{"compound": "rhombohedral PdNiF6", "space_group": "R-3, #148", "method": "r²SCAN+rVV10", "average volume per atom [A^3/atom]": 11}
{"compound": "orthorhombic Y2Al", "space_group": "Pnma, #62", "method": "PET-OMat-S (machine-learned potential)", "average volume per atom [A^3/atom]": 27}
{"compound": "Sr2AgCuO4", "space_group": "P4/mmm", "method": "LDA", "average volume per atom [A^3/atom]": 13}
{"compound": "cubic Ti2MoRh", "space_group": "Fm-3m, #225", "method": "r2SCAN", "average volume per atom [A^3/atom]": 15}
{"compound": "orthorhombic Pd6TeS", "space_group": "Amm2, #38", "method": "PBEsol", "average volume per atom [A^3/atom]": 16}
{"compound": "orthorhombic NbRuP", "space_group": "Pnma, #62", "method": "MACE-MPA-0 (machine-learned potential)", "average volume per atom [A^3/atom]": 14}
{"compound": "Nb2PdPtGe2", "space_group": "Pmc21", "method": "r2SCAN", "average volume per atom [A^3/atom]": 16}
{"compound": "trigonal SrAs2S6", "space_group": "P-31m, #162", "method": "HSE06", "average volume per atom [A^3/atom]": 23}
{"compound": "monoclinic Ta2Pd4Ag3", "space_group": "C2/m, #12", "method": "PBEsol", "average volume per atom [A^3/atom]": 16}
{"compound": "tetragonal In5N2P2Sb", "space_group": "I-4m2, #119", "method": "PBEsol", "average volume per atom [A^3/atom]": 22}
{"compound": "tetragonal CrCo8", "space_group": "I4/mmm, #139", "method": "PBEsol", "remark": "doubtful", "average volume per atom [A^3/atom]": 10}
{"compound": "monoclinic Cd2Si2As3P", "space_group": "C2, #5", "method": "PET-OMAD-S (machine-learned potential)", "average volume per atom [A^3/atom]": 23}